Calculated properties

[r²SCAN] orthorhombic Ge8 Pd1 Y4 (#25): resistivity–mean free path product along the worst axis = 78.5 ×10⁻¹⁶ Ω m²